Calculated properties

* CoLa$_2$O$_2$S$_2$ in #137: r2SCAN average volume per atom 18.8 Å³ per atom
* LaLuZn$_4$ in #216: r2SCAN average volume per atom 19.3 Å³ per atom
* F$_{11}$K$_3$Pb$_2$ in #139: r2SCAN average volume per atom 18.7 Å³ per atom
* F$_2$NaO$_2$Ru in #109: r2SCAN average volume per atom 11.6 Å³ per atom